Simulation summary

rev-vdW-DF2 run on clean (0001) surface of ruthenium, band of the symmetric C-H stretch of CH3 bonded to N (4 modes per cell) at the reacting site after the step Hf(NMe2)4 → Hf(NMe2)3* + NMe2*, in-plane cell area of 1.0 nm² (remark: not checked against measurements; the product may have lower forms) finished: infrared intensity (per cell, field normal to the surface) = 73 km/mol
r2SCAN+rVV10 with HSE06 band edges run on ordered InAs₀.₂₅P₀.₇₅ (space group P4̄3m), interstitial Ni atom, alloy with an ordered atomic arrangement (remark: a lower state may be missing) finished: highest stable charge = 1 e, lowest stable charge = 0.00 e
r2SCAN+rVV10 run on hydroxylated monoclinic ZrO2(001), with 7.5 bridging OH per nm², band of the Mo-O stretch of O bonded to Mo and Zr (one mode per cell) at the reacting site after the step O-H* + MoO2Cl2 → O-MoO2Cl* + HCl, 1.1 nm² cell (remark: not checked against measurements; the product may have lower forms) finished: infrared intensity (per cell, field normal to the surface) = 16 km/mol
HSE run on ordered Hf₀.₅Zr₀.₅O₂ (space group Pc), Y at the Zr position neighboring N at the O position, ordered alloy, lowest-energy configuration for each charge state (remark: not checked against measurements) finished: change in formation energy at a hydrostatic volume change of -1.5% (charge +2, Fermi level at the valence band top) = 236 meV, change in formation energy at a hydrostatic volume change of +1.5% (charge +2, Fermi level at the valence band top) = -240 meV, change in formation energy at -2% biaxial strain in the (001) plane (charge +2, Fermi level at the valence band top) = 482 meV, change in formation energy at +2% biaxial strain in the (001) plane (charge +2, Fermi level at the valence band top) = -504 meV, change in formation energy at -1% strain under uniaxial stress along [100] (charge +2, Fermi level at the valence band top) = 51 meV, change in formation energy at +1% strain under uniaxial stress along [100] (charge +2, Fermi level at the valence band top) = -51 meV
r2SCAN+rVV10 run on single Fe adatom on clean TaC(100), not reacted with the substrate (remark: this method missed its lab check) finished: binding energy against the free atom (positive if bound) = 3.19 eV
HSE run on beta-Ga₂O₃, S at the O position neighboring S at the O position, most stable geometry for each charge state (remark: not checked against measurements) finished: change in formation energy at a hydrostatic volume change of -1.5% (charge +2, Fermi level at the valence band top) = 331 meV, change in formation energy at a hydrostatic volume change of +1.5% (charge +2, Fermi level at the valence band top) = -326 meV, change in formation energy at -2% biaxial strain in the (001) plane (charge +2, Fermi level at the valence band top) = 382 meV, change in formation energy at +2% biaxial strain in the (001) plane (charge +2, Fermi level at the valence band top) = -162 meV, change in formation energy at -1% strain under uniaxial stress along [100] (charge +2, Fermi level at the valence band top) = -7 meV, change in formation energy at +1% strain under uniaxial stress along [100] (charge +2, Fermi level at the valence band top) = 10 meV
r2SCAN ΔSCF on r2SCAN+rVV10 geometries run on (101̄0)-oriented β-Si₃N₄ with surface concentrations of 4.5 × 10¹⁴ NH₂/cm² and 4.5 × 10¹⁴ NH/cm², C atom (in C5H7O2, which has no bond to the surface; bonded to H and 2 C) of reacted acetylacetone (enol) (split into C5H7O2 (with no bond to the surface) and H (on N)), at a coverage of 0.76/nm² (remark: its lab check passed, but had no case like this; other products may be lower) finished: core-level C 1s binding energy (from the vacuum level of the adsorbate-free surface, calibrated to one measured line) = 288.08 eV
DD-PBE0 on HSE06 geometries run on 4H-SiC, interstitial H atom neighboring vanadium at the Si position, 4H polytype, charge -1, spin 1/2, on the hexagonal site of Si, about Cs symmetry, nucleus: V with 1 H at 1.66 Å and 4 C at 1.97 to 2.07 Å, part of the defect and with the most spin (remark: a mean over unlike nuclei or directions) finished: net spin on the atom (in its Voronoi cell) = 0.948 electrons
r²SCAN run on amorphous Ga-Zn-O with Ga:Zn = 2:1, Ga atom (bonded to 4 O; to 5 O without the defect; 2.28 Å from the defect) at an O vacancy (charge 0; the missing O was bonded to 2 Ga and 1 Zn; nearest metals Ga at 1.6 Å, Zn at 1.8 Å, Ga at 2.3 Å, Ga at 2.5 Å and Zn at 3.4 Å) (remark: such values missed their lab check; a learned potential made the glass; the sign means little, as η is near 1) finished: quadrupole coupling C_Q of ⁷¹Ga = 21.4 MHz, field-gradient asymmetry η = 0.90
PBEsol on r2SCAN+rVV10 geometries run on (001)-oriented polar orthorhombic Hf₀.₅Zr₀.₅O₂ film (space group Pca2_1) between two short-circuited IrAl(110) electrodes, film thickness 8 cation planes, chemically ordered alloy, CsCl-structured IrAl strained in-plane to match the film, atomically sharp interfaces, single-domain state, P measured from cubic fluorite (remark: the same calculation in r2SCAN+rVV10 missed its lab check; includes any change in the interface's bonding) finished: change in the electron barrier on polarization switching (pointing away from the electrode minus toward it) = -0.28 eV
RPBE//r2SCAN+rVV10 run on (101) surface of α-cristobalite SiO₂ with 4.9 F/nm², etch step (*O)2SiF2 + F(g) → (*O)SiF3 + *O• (F• breaking the Si-O back bond, from the Si side; once the site has reacted with 1 HF), surface area of 1.63 nm² per cell (remark: r2SCAN+rVV10 missed its lab check on barriers; a barrierless path may exist; semilocal DFT tends to lower or remove radicals' barriers) finished: activation barrier (from the adsorbed state) = 0.01 eV, reverse barrier = 0.49 eV, overall barrier (largest rise from any state to a later one) = 0.01 eV
rev-vdW-DF2 run on CH₂NH* dissociating to CH₂* + NH* on Al/Cu-terminated θ-CuAl₂ (101) (remark: this method missed its lab check) finished: activation barrier from the adsorbed reactant = 1.33 eV, energy of the transition state relative to the gas-phase reactant = -0.34 eV
PBEsol ΔSCF on r2SCAN+rVV10 geometries run on hydroxylated m-HfO₂(1̄11) slab with 2.3 singly coordinated and 2.3 bridge-bonded OH groups per nm² of surface, O atom (in MoO2; bonded to Mo) of the adsorbed product of the step O-H* + O-MoO2Cl* → (O)2MoO2* + HCl (earlier: MoO2Cl2 binds at O-H and loses Cl as HCl), at a coverage of 0.76/nm² (remark: not checked against measurements; the product may have lower forms) finished: core-level O 1s binding-energy shift (relative to O bonded to Mo in gaseous MoO2Cl2) = -3.08 eV
LAK on r2SCAN geometries run on amorphous In-Zn-O with In:Zn = 5:1, In atom (bonded to 5 O; 3.28 Å from the defect) at interstitial H (charge -1; as H on metal; nearest metals In at 1.8 Å, In at 2.2 Å, In at 2.8 Å, In at 3.0 Å and In at 3.3 Å) (remark: such values missed their lab check, which had only other elements; a learned potential made the glass; the structure isn't a minimum in HSE06; usually not the lowest form at this charge) finished: quadrupole coupling C_Q of ¹¹⁵In = 209 MHz
PBE0-D3(BJ)/SMD//B3LYP-D4 with 12 explicit outer waters run on aqueous dissociation ([Ce(C₄H₄O₆)(H₂O)₆]^2+ = [Ce(C₄H₄O₆)(OH)(H₂O)₄]^+ + H₂O + H^+), ligand, in any protonation state: L-tartrate (remark: the same calculation in ωB97M-V/SMD missed its lab check; the method's mean absolute error on like measurements is 2.2 log units) finished: pKa at 25 °C = -0.1
harmonic transition-state theory on optB88-vdW//rev-vdW-DF2 run on reaction Co(iPr-amd)2* → Co(CH3CH(CH2)NC(CH3)NCH(CH3)CH3)(iPr-amd)* + H* on Co/Si-terminated CoSi(100) precovered with 0.6 iPr-amd per nm², 1.56 nm² cell, iPr-amd: N,N'-diisopropylacetamidinate (remark: the same calculation in rev-vdW-DF2 missed its lab check on clean surfaces' barriers; an adsorbed state may be short-lived; the barrier may be far too high, as the path may not begin at the reactant's lowest pose; may be too fast, as any rise to the separated fragments isn't counted) finished: log10 of the forward rate constant in s⁻¹ (200 °C) = -3.6, log10 of the forward rate constant in s⁻¹ (300 °C) = -0.9, log10 of the forward rate constant in s⁻¹ (400 °C) = 1.0
r²SCAN run on CuI (space group F4̄3m), tensile axis ∥ [111], all other σ_ij = 0 finished: distance between the Cu-I neighbours that the load stretches most (at 0% tensile strain) = 2.604 Å, distance between the Cu-I neighbours that the load stretches most (at 1% tensile strain) = 2.610 Å, distance between the Cu-I neighbours that the load stretches most (at 2.5% tensile strain) = 2.619 Å, distance between the Cu-I neighbours that the load stretches most (at 5% tensile strain) = 2.639 Å, distance between the Cu-I neighbours that the load stretches most (at 7.5% tensile strain) = 2.667 Å, distance between the Cu-I neighbours that the load stretches most (at 10% tensile strain) = 2.698 Å
r²SCAN run on amorphous In-Ga-Zn oxide (In:Ga:Zn = 2:1:1), O atom (bonded to 2 In and 1 Ga; 3.89 Å from the defect) at an O vacancy with one H 2.6 Å away (charge -1; as H on metal; the missing O was bonded to 3 In; the metals nearest to the vacant site are In at 1.7 Å, In at 1.8 Å, In at 2.3 Å, In at 3.1 Å and Ga at 3.4 Å) (remark: not checked against measurements; a learned potential made the glass; it may ionize in a larger cell; metals trap two of the electrons, and in HSE06 such forms are almost never as stable as charge +1; without the cell's charged background, about 0.2 eV higher per unit of positive charge; with the core hole its sign may differ) finished: initial-state O 1s binding-energy shift (relative to its element's mean in the defect-free film) = -0.58 eV, initial-state O 1s binding-energy shift (relative to the same atom without the defect) = -0.06 eV
dielectric-dependent r2SCAN hybrid on r2SCAN geometries run on AlN (space group P6₃mc), Ti substituting for Al at a mixed (a+c) threading dislocation, Burgers vector b = 1/3⟨11-23⟩, ξ ∥ [0001], glide plane (11̄00), most stable core structure found, defect spacing of 10.0 Å along the dislocation line (remark: the same calculation in r2SCAN missed its lab check in Si; may not be converged with the cell's size) finished: binding energy to the dislocation (positive if they attract, charge +1) = 1.00 eV
RPBE//rev-vdW-DF2 run on cyclo[C(CH₃)(NCH₃)N(CH₃)SiH]* on Ni(111) (remark: the same calculation in rev-vdW-DF2 missed its lab check; some starts fell apart, so it may be short-lived) finished: formation energy (against CH4(g), NH3(g), SiH4(g) and H2(g)) = 5.63 eV
r2SCAN on r2SCAN+rVV10 geometries run on clean rutile TiO₂(110), Mo atom (in ClMoO2; bonded to 2 O and Cl, and to O of the surface) of reacted MoO2Cl2 (split into ClMoO2 (on O and Ti) and Cl (on Ti)), at a coverage of 0.87/nm² (remark: other products may be lower) finished: Bader charge of Mo (ground state) = 2.56 e
r²SCAN run on amorphous In-Ga-O with In:Ga = 3:1, O atom (bonded to 1 In and 3 Ga; 3.37 Å from the defect) at an O vacancy holding one H (charge +1; as H on metal; the missing O was bonded to 3 In and 1 Ga; nearest metals In at 2.0 Å, In at 2.1 Å, Ga at 2.1 Å, In at 2.7 Å and Ga at 3.7 Å) (remark: not checked against measurements; a learned potential made the glass; without the cell's charged background, about 0.2 eV higher per unit of positive charge; with the core hole its sign may differ) finished: initial-state O 1s binding-energy shift (relative to its element's mean in the defect-free film) = 0.03 eV, initial-state O 1s binding-energy shift (relative to the same atom without the defect) = 0.07 eV
PBEsol on r2SCAN+rVV10 geometries run on a free-standing (001) film of 6 cation layers cut from α-PbO2-type (Pbcn) SnO2, indexed on a 4.7 × 5.7 × 5.2 Å cell, 2×1 cell, with 3 HF taken up on each face per 54 Å² cell (remark: not checked against measurements; sensitive to the arrangement of H) finished: magnitude of the difference between its faces' vacuum levels = 0.00 eV
LAK on r2SCAN geometries run on am-In₂O₃, O atom (bonded to 4 In; 3.32 Å from the defect) at interstitial H (charge +1; as a hydroxyl; nearest metals In at 2.6 Å, In at 2.6 Å, In at 2.6 Å, In at 2.7 Å and In at 2.8 Å) (remark: such values missed their lab check; a learned potential made the glass) finished: quadrupole coupling C_Q of ¹⁷O = 1.79 MHz
r2SCAN molecular dynamics run on initially bare Al(111), then modified (added O: 1.2 per nm²), recoil ejection of AlO from the surface, kick along the outward normal to the group AlO as a whole with ligands that it shared with its neighbours, which has 9 Al-Al and 2 O-Al bonds to the surface and whose Al lies 0.76 Å below the highest atom, 0.83 nm² cell at 0 K, one trajectory after a recoil of 11.1 eV finished: magnetic moment within the AlO's atomic spheres (at 7.67 fs) = 0.00 μB, magnetic moment within the AlO's atomic spheres (at 15.41 fs) = 0.00 μB, magnetic moment within the AlO's atomic spheres (at 23.23 fs) = 0.00 μB, magnetic moment within the AlO's atomic spheres (at 32.59 fs) = 0.00 μB, magnetic moment within the AlO's atomic spheres (at 42.27 fs) = 0.00 μB, magnetic moment within the AlO's atomic spheres (at 53.71 fs) = 0.00 μB
RPBE//rev-vdW-DF2 run on reaction Si2Cl6* → 2 SiCl3* on Si-terminated PtSi(011) (axes b < a < c) precovered with 17.7 Pt per nm², in-plane cell area 1.58 nm² (remark: a lower path, on which other bonds change too, may exist; only an estimate, as no saddle converged) finished: energy of the transition state relative to the gas-phase reactant = 1.53 eV
PBEsol on r2SCAN+rVV10 geometries run on unsupported ultrathin film of rutile-phase GeO₂ (P42/mnm) consisting of 6 cation planes parallel to (110), 2×1, bare film, 2 substitutional N on O sites and 1 O vacancy in each 36 Å² cell, dopants in the surface-most cation layer (remark: the same calculation in r2SCAN+rVV10 missed its lab check) finished: segregation energy from the film's middle (negative if favorable) = -0.806 eV per N
RPBE on r2SCAN geometries run on WN (space group Pm3̄m), Bi in solid solution, chemical-potential range limited by precipitation of the pure elements or by vacancies forming spontaneously, without other compounds as competing phases (remark: not checked against measurements; this route is in doubt) finished: equilibrium activation energy of diffusion as an interstitial, from its most stable site (W-rich) = 4.93 eV, equilibrium activation energy of diffusion as an interstitial, from its most stable site (N-rich) = 5.40 eV
ωB97M-V//ωB97X-D3(BJ) run on prereaction complex for the ligand exchange WH₂Cl₃(g) + AlH₃(g) → WH₃Cl₂(g) + AlH₂Cl(g), total electron spin 1/2 (remark: not checked against measurements; a structure keeps a stray imaginary mode; strong spin-orbit coupling is left out) finished: enthalpy at 298 K relative to the separated reactants = -113.7 kJ/mol
ωB97M-V/SMD//B3LYP-D4 with no outer waters run on uncharged aqueous species [Fe(C₂H₄NO₂)₃], distorted octahedral, sextet, ligand bound by 3 amine N and 3 carboxyl O; ligand, in any protonation state: glycinate finished: HOMO energy = -9.846 eV, LUMO energy (may be a diffuse state) = -0.972 eV, continuum solvation energy = -226.7 kJ/mol, dipole moment = 12.78 D
G0W0@ωB97X-D3(BJ)//ωB97X-D3(BJ) run on gaseous Ir(hfac)(C2H4), name: (ethylene)(hexafluoroacetylacetonato)iridium (remark: not checked against measurements) finished: binding energy of occupied level 13 (counted from the highest, with levels of like energy grouped) = 15.5 eV, binding energy of occupied level 14 (counted from the highest, with levels of like energy grouped) = 16.1 eV, binding energy of occupied level 15 (counted from the highest, with levels of like energy grouped) = 16.1 eV, binding energy of occupied level 16 (counted from the highest, with levels of like energy grouped) = 16.2 eV, binding energy of occupied level 17 (counted from the highest, with levels of like energy grouped) = 16.3 eV, binding energy of occupied level 18 (counted from the highest, with levels of like energy grouped) = 16.9 eV
transition-state theory with Eckart tunneling on ωB97M-V//ωB97X-D3(BJ) run on gas-phase ligand-exchange reaction BBr(CH₃)₂ + Al(CH₃)₃ → B(CH₃)₃ + Al(CH₃)₂Br (remark: not checked against measurements; overstated, as the saddle lies below the reactants) finished: log10 of the rate constant in cm³ molecule⁻¹ s⁻¹ (100 °C, high-pressure limit) = -13.2, log10 of the rate constant in cm³ molecule⁻¹ s⁻¹ (200 °C, high-pressure limit) = -13.6, log10 of the rate constant in cm³ molecule⁻¹ s⁻¹ (300 °C, high-pressure limit) = -13.8, log10 of the rate constant in cm³ molecule⁻¹ s⁻¹ (400 °C, high-pressure limit) = -13.9